At the OFR2 level, a neutral O interstitial in InAl2AsSb2 (P1) (48-atom cell) shows a calculated widest gap in the density of states around EF of 0.534 eV and a calculated highest occupied to lowest unoccupied eigenvalue gap of 0.000 eV.

According to HSE06, a (001)-oriented orthorhombic intermetallic YNi2Zn surface (Pmma, #51) (13.0-Å-thick slab) (remark: doubtful: it includes the strain energy of another functional's geometry) has a surface energy of 0.90 J/m2.

According to HSE06, a (100)-oriented monoclinic intermetallic NiAuSn3 surface (P21/c, #14) (13.1-Å-thick slab) (remark: doubtful: it includes the strain energy of another functional's geometry) has a surface energy of 0.40 J/m2.

According to HSE06, a (110) surface slab of intermetallic ErZn (around 7 angstroms thick, outermost erbium swapped out for yttrium) has a calculated bandgap energy of 0.00 eV.

According to r2SCAN, AuNiSb (F-43m) has a near-Fermi-level density of states (DOS, window half-width ≈ 0.4 eV) of 0.533 states/eV per atom.

According to PBEsol, carbon on the nitrogen site (C_N) (next to 3 Cr and 3 Ti) in rhombohedral chromium titanium zirconium nitride CrTi2ZrN4 (R3m, #160) (substitution level 1/16) has a ΔE_sub of 1.60 eV.

According to HSE06, C substituting for N (next to 2 Ga and 2 In) in In3Ga2AlN6 (P2) (1 in 12) (remark: doubtful: it includes the strain energy of another functional's geometry) has a ΔE_sub of 3.60 eV.

According to LDA, the (110) surface of Y5GaAl4 (P4/mmm) (5.0 Å film) has a near-Fermi-level density of states (DOS, window half-width ≈ 0.2 eV) of 0.814 states/eV per atom.

At the r2SCAN level, a neutral vacancy on the zinc sublattice (V_Zn) (site 1 of 2) in tetragonal titanium rhodium zinc germanide TiRh4Zn2Ge (P4/mmm, #123) (32-atom cell, chemical potentials of the pure elements) shows a formation energy of 0.71 eV.

At the HSE06 level, selenium on the tellurium site (Se_Te) (site 3 of 6) in monoclinic cadmium mercury zinc telluride CdHg3Zn2Te6 (Pm, #6) (substitution level 1/12) shows a calculated widest gap in the density of states around EF of 0.635 eV and a calculated highest occupied to lowest unoccupied eigenvalue gap of 0.635 eV.

At the PET-OMat-S (machine-learned potential) level, Mo substituting for V in VSe (Cmcm) (1 in 16) (remark: doubtful) shows a ΔE_sub of 1.39 eV.

According to PBEsol, a (10-10)-oriented B8 BaO surface (9.7-Å-thick slab) has a CBM depth below vacuum of 0.82 eV. Experimentally, BaO (Fm-3m) has an electron affinity of 1 eV (single crystal, approximate value, optical).

According to HLE17, molybdenum on the phosphorus site (Mo_P) in tetragonal CuPN2 (I-42d, #122) (x_Mo = 6.25%) has a calculated widest gap in the density of states around EF of 0.829 eV and a calculated highest occupied to lowest unoccupied eigenvalue gap of 0.829 eV.

According to r2SCAN, Cu2HgSnS3Te (Cm) has a near-Fermi-level density of states (DOS, window half-width ≈ 0.4 eV) of 0.128 states/eV per atom.

At the r2SCAN+SOC level, orthorhombic yttrium platinum silicide Y2PtSi (Amm2, #38) shows a volume per atom of 22.3 Å³ per atom.

According to HSEsol, Ni substituting for Al in Zr2FeAl3 (P63/mmc) (1 in 18) (remark: not the ground state) has a near-Fermi-level density of states (DOS, window half-width ≈ 0.4 eV) of 0.486 states/eV per atom, a spin polarisation near the Fermi level of 15.39 %, a net spin magnetisation per cell of 9.753 Bohr magnetons and a largest single-site spin moment (m_max) of 2.796 Bohr magnetons.

According to PBEsol, a (100)-oriented tetragonal intermetallic Mn2Fe5Al surface (I4/mmm, #139) (9.7-Å-thick slab) has a mean distance to the closest neighbouring atom of 2.363 Å, a separation of the film's two opposite outermost atomic planes of 8.124 Å and a closest atom–atom distance of 2.295 Å.

According to HISS+SOC, a two-dimensional crystal of tetragonal indium lead fluoride In2PbF4 (I4/mmm, #139) (1-layer-thick film) has a VBM depth below vacuum of 5.90 eV.

According to r2SCAN+D3(BJ), platinum on the palladium site (Pt_Pd) (10-fold site) in tetragonal Pd2GeSi (P4mm, #99) (substitution level 1/16) has a ΔE_sub of -0.15 eV.

According to PBEsol, tetragonal intermetallic MnPdNi4 (P4mm, #99) has a shear sound speed (polycrystalline) of 2.764 km/s and a Debye temperature (elastic) of 407.3 K.

According to PBEsol, tetragonal chromium phosphide Cr5P4 (I4/m, #87) has a near-Fermi-level density of states (DOS, window half-width ≈ 0.4 eV) of 0.609 states/eV per atom.

At the PBEsol level, a (001)-oriented orthorhombic intermetallic MoPt2 surface (Immm, #71) (16.5-Å-thick slab) shows a calculated bandgap energy of 0.00 eV.

At the PBEsol level, a (11-20)-oriented rhombohedral strontium chromium fluoride SrCrF6 surface (R-3m, #166) (7.1-Å-thick slab) shows a calculated bandgap energy of 0.00 eV.

At the r2SCAN+SOC level, antimony on the sulfur site (Sb_S) (next to 3 Re) in rhombohedral Re3TaS4Te4 (R3m, #160) (substitution level 1/16) shows a ΔE_sub of 1.78 eV.

At the PBEsol level, Ga substituting for Be in Be2Ge2P3As (C2) (1 in 8) shows a ΔE_sub of 0.78 eV.

At the HSE06 level, a neutral vacancy on the arsenic sublattice (V_As) in monoclinic Ca5As4P4 (C2/m, #12) (26-atom simulation cell) shows a calculated widest gap in the density of states around EF of 1.179 eV and a calculated highest occupied to lowest unoccupied eigenvalue gap of 0.000 eV.

According to PBEsol, gallium on the tin site (Ga_Sn) (site 3 of 3) in triclinic intermetallic AuCuSn2 (P-1, #2) (substitution level 1/12) has a ΔE_sub of 0.11 eV.

According to HSE06, a neutral vacancy on the titanium sublattice (V_Ti) (site 2 of 3) in tetragonal intermetallic Ti5MoCo4 (P4/mmm, #123) (40-atom simulation cell) has a near-Fermi-level density of states (DOS, window half-width ≈ 0.4 eV) of 0.653 states/eV per atom.

At the BEEF-vdW level, Sr6TeS4Se (C2/m) (remark: doubtful) shows an electron effective mass m* of 0.43 m_e.

According to PBEsol, a (100)-oriented monoclinic zirconium molybdenum nitride Zr2MoN3 surface (C2/m, #12) (11.4-Å-thick slab) has a surface energy of 2.48 J/m2.

At the LDA level, a (10-11)-oriented hexagonal intermetallic CaY3 surface (P63/mmc, #194) (8.5-Å-thick slab) shows a calculated bandgap energy of 0.00 eV.

According to HSE06, Zr6AuSn (Pm-3) has a near-Fermi-level density of states (DOS, window half-width ≈ 0.4 eV) of 0.621 states/eV per atom.